compound	symmetry	case	functional	result
GaIn5Sb6	C2/m, monoclinic	under +2.4% shear between [010] and [001]	PBE	energy relative to the unstrained cell 0.531 meV/atom; shear stress 0.210 GPa
ScLiN2Cl2	P21/c, monoclinic	-	PBEsol	lattice constant a 5.175 Å; lattice constant b 6.421 Å; lattice constant c 7.062 Å; density 2.153 g/cm³; mean distance to the nearest neighbour 1.914 Å; β of the conventional cell 97.59 °